Computed values

A Niᵢ center in ordered ZnSe₀.₂₅S₀.₇₅ in P4̄3m (ordered alloy, chemical potentials referenced to the elemental phases) was studied in hybrid DFT (HSE06) (remark: a lower state may be missing; a hybrid suits this metal reservoir poorly; not checked against measurements), where its energy of defect formation with the Fermi level at the gap centre equals 1.23 eV, its thermodynamically stable charge state at E_F = E_VBM + E_g/2 equals 1 e, its formation energy at the VBM for charge state +2 equals -0.71 eV, its formation energy at the VBM for charge state +1 equals -0.29 eV and its formation energy at the VBM for charge state 0 equals 1.86 eV. An N atom (in C6H18N3Zr; bonded to 2 C and Zr, and to Si of the surface) of reacted Zr(NMe2)4 (split into C6H18FN3Zr (with F from the slab, on O and Si) and C2H6N (on Si)) on α-cristobalite SiO2(101) with 4.9 F per nm² (coverage 0.61 per nm²) was studied in HSE06 ΔSCF on r2SCAN+rVV10 geometries (remark: its lab check passed, but had no case like this; other products may be lower), where its N 1s core ionization energy (relative to the vacuum level of the surface with no adsorbate, calibrated using one experimental peak) equals 405.28 eV. Within RPBE, diffusion of the pair of substitutional P and a vacancy on Al sites along the coincidence interface of Al3Sc(111) with O-terminated α-quartz SiO2(0001) (3:4 lattice match, 30° rotation, strains of 1.7% and 1.7% in SiO₂) (remark: the same calculation in r2SCAN missed its lab check; an idealized interface; a lower structure may exist) is found to have an energy of the defect at the boundary minus that of the same defect in bulk Al₃Sc of -2.96 eV. a single Mg adatom at a B step (with a triangular microfacet) of Au(111) was studied in transition-state theory on RPBE with r2SCAN+rVV10's prefactor (remark: the same calculation in r2SCAN+rVV10 missed its lab check on barriers; only a scale, as the barrier is under 3 kT), where its adatom jump rate per path on the terrace at 250 °C equals 2.2e+11 s⁻¹ and its adatom jump rate per path on the terrace at 400 °C equals 3.6e+11 s⁻¹. Within LC-ωPBE-D3(BJ)/SMD//B3LYP-D4, the aqueous cleavage of the Si-Ge bond of SiH(GeH3)2-GeH3 (a cluster model of SiGe) by F⁻ with NH4⁺ (3 further explicit waters, etchant at 1 mol/L, its parts already together, associative path) (remark: this method missed its lab check; ωB97M-V's barriers for Ge and SiGe are far above those from measured etch rates) is found to have an activation free energy at 25 °C (largest rise from the reactants or any earlier minimum) of 109.6 kJ/mol and a common logarithm of the transition-state theory (TST) rate per bond per second with 1 molar pre-associated etchant at 25 °C of -6.4. the reaction ZrCl* + H* → Zr* + HCl* on Al-terminated D023-ZrAl3(110) was studied in r2SCAN+rVV10//rev-vdW-DF2 (remark: this method puts whole depositions too far uphill), where its surface reaction energy ΔE, each adsorbate in its own cell equals 2.75 eV. Within DFT (PBEsol), the band of the antisymmetric Ru-O stretch of O bonded to C and three Ru (mixed with the skeletal bend at Ru bonded to O and 9 Ru; 2 modes per cell) at the reacting site before the step OMe* → H2C=O* + H* (earlier: OMe is adsorbed alone) on clean (0001) surface of ruthenium (computational cell 1.0 nm² in area) (remark: such values missed their lab check in r2SCAN+rVV10) is found to have an intensity-weighted centroid of the harmonic frequencies of 330 cm^-1. Within DFT (LDA), a bilayer of SnSSe (Se-Sn-S from the bottom) on GaSe midway between AbbA BcA and AbbA CaB stacking (sites labeled bottom to top, uppercase for anions and lowercase for cations, strained to the same lattice parameter) (remark: not checked against measurements) is found to have an E − E(AbbA BcA) of 18.32 meV per unit cell, a d_int (distance between the layers' facing atomic planes) of 3.154 Å and a Δφ (electrostatic potential in vacuum, above minus below) of -358.8 mV. An Au_In center in ordered In₀.₂₅Al₀.₇₅P in P4̄3m (atomically ordered alloy) was studied in DFT (r2SCAN), where its Bader charge of the Au atom in charge state +1 equals -0.10 e, its Bader charge of the Au atom in charge state -1 equals -0.18 e and its Bader charge of the Au atom in charge state -2 equals -0.25 e. A Mn_Si center in 4H-SiC in P6₃mc (4H, site Si_k, q = -1, 2S = 4, no phonon-carrier scattering, directional avg.) was studied in r2SCAN + T-matrix and Boltzmann transport (remark: this method missed its lab check on dopants that give free carriers; the defect's scattering is probably a little low; leaves out scattering by the defect's spin or reorientation; rough, as its electronic state depends on the k-points; sensitive to a small gap between the defect's levels), where its κ_ph (T = 300 K, n_def = 1 × 10¹⁷ cm⁻³) equals 427 W/(m·K), its lattice thermal conductivity κ_L (300 K, 1e18 defects/cm³) equals 410 W/(m·K), its κ_lat(300 K) at a defect concentration of 1×10¹⁹ cm⁻³ equals 321 W/(m·K) and its κ_ph (T = 300 K, N_def = 1 × 10²⁰ cm⁻³) equals 169 W/(m·K). Within r2SCAN+rVV10, the reaction CCTBA → CO* + C11H10Co2O5* (dissociative adsorption) on bare Cu(111) (0.88 nm² cell) (remark: this method missed its lab check on barriers) is found to have a forward reaction barrier from the adsorbed state of 0.22 eV, a saddle-point energy relative to the separated reactants of -1.17 eV, a reverse reaction barrier of 1.33 eV and an effective energy barrier (largest climb from any state to any later state on the path) of 0.22 eV. interstitial H in amorphous In-Y oxide (In:Y = 5:1) (charge -1, as a hydroxyl whose O is bonded to In at 2.24 Å, In at 2.27 Å, Y at 2.39 Å, with the next O 1.9 Å from H) was studied in DFT (r2SCAN) (remark: a learned potential made the glass; this method's wavenumbers just missed their lab check), where its harmonic ν(O-H) equals 3534 cm^-1, its d_O-H equals 0.973 Å and its net Bader charge of H equals 0.58 e.